Simulation summary

MACE-MPA-0 (machine-learned potential) predicts that a neutral O interstitial defect (O_i) in Ta3AlB8 (P6/mmm, #191) (48-atom supercell, referenced to the pure elements) has a defect formation energy of -0.6 eV.

r²SCAN predicts that Ba5SrTa2N6 (Amm2, #38) has a hole effective mass (harmonic mean over directions) of 1.861 m0.

HSE gives a (100) film of Mg4PdAl (about 10 Å thick, with Cd for the outermost Mg) an average DOS within approximately ±0.2 eV of the Fermi level of 0.350 states/eV per atom.

PET-OMAD-S (machine-learned potential) gives a neutral As vacancy (site 2 of 4) in Ga4AlAs4Sb (R3m) (30-atom cell, from the pure elements) a defect formation energy of 3.4 eV.

r²SCAN+D3(BJ)-ATM gives a neutral In vacancy defect (Vac_In) in a sheet of InGeS3 (30 atoms per supercell) a computed largest energy gap near the Fermi level of 0.871 eV and a computed HOMO-LUMO gap of 0.000 eV.

r²SCAN+D3(BJ) predicts that a free-standing 2D crystal of Hf2Ti2SnS10 (C2/m, #12) (layer count 2) has an ionisation energy of 6.6 eV.

r²SCAN predicts that In substituting for Si (site 2 of 2) in Pd2Si (P31m) (1 in 9) has an energy of substitution of 0.4 eV.

r²SCAN+SOC predicts that a neutral Rh vacancy defect (Vac_Rh) in YRhPt (Imma, #74) (36 atoms per supercell) has an average DOS within approximately ±0.4 eV of the Fermi level of 0.697 states/eV per atom.

DD-r²SCANH predicts that Ca4MgS5 (Immm, #71) has a computed energy gap of 4.1 eV.

GGA-PBEsol gives Rh substituting for Mo in D019 MoCo3 (P63/mmc) (1 in 6) an average DOS within approximately ±0.4 eV of the Fermi level of 1.077 states/eV per atom, a spin polarization around the Fermi energy of 1.07 %, a net magnetic moment of the simulation cell (spin only) of 8.996 μB and a highest spin moment of any atom of 0.646 μB.

GGA-PBEsol gives Cs2BiF6 (P-3m1, #164) a volume of 20 A^3/atom.

r²SCAN gives a Cl substitutional on F (Cl_F) (next to 1 Sc) in ScAg2CoF7 (Imma, #74) (1-in-28 replacement) (remark: not the ground state; doubtful: the cells may be in different spin or electronic states, so their differences needn't come from the stated change) a per-atom volume change ΔV/V0 of 1.302 %.